crystal  case  functional  remark  net spin magnetic moment in charge state +4 [μB]  nearest-neighbor distance of the N atom, to O, charge state +4 [Å]  q_IAO(N), charge state +4 [e]  Hirshfeld spin moment of the N atom carrying the most spin, charge state +4 [μB]
an O vacancy with added N near the interface of amorphous HfO2 on amorphous SiO2  2.0 Å into the amorphous HfO2 from interface 1  HSE06  one site in one model; the passivant doesn't stay bonded at the defect  1  1.154  0.17  0.58